When orthorhombic Ta1 Te3 (Cmcm, No. 63) is calculated with vdW-DF-cx, the magnetic moment is 0.00 μB per atom.
When Rb2SiS3 (C2/m) is calculated with evGW0, the theoretical band gap is 5.42 eV.
When a Hᵢ center in perovskite CaNbO₃ is calculated with DFT-r2SCAN, the binding energy of one added H atom is -0.58 eV, the volume that one added H atom takes up is -0.8 Å³ and the change of the cell's net moment with one H atom added is 1.18 μB.
We ran DFT-r2SCAN on Ba3CrO5 (I4/mcm) and found that its bulk modulus is 78 GPa.